Computed values

DFT-PBEsol run on Ti2Hf2MoC5 [R-3m], neutral B interstitial, 40-atom cell, from the pure elements finished: E_f = 2.10 eV
HISS run on Zn2Ca2SiGe [P-6m2], neutral germanium monovacancy, 24-atom cell finished: density of states within about 0.4 eV of the Fermi energy = 0.258 states/eV per atom
hybrid DFT (HSE06) run on zircon lutetium vanadate, zinc incorporated on the vanadium sublattice, 1 in 6 (remark: doubtful: it includes the strain energy of another functional's geometry) finished: ΔE_sub = 11.65 eV
DFT-PBEsol run on MnLiSb [P4/nmm], tin incorporated on the antimony sublattice, 1 in 8 finished: ΔE_sub = 1.04 eV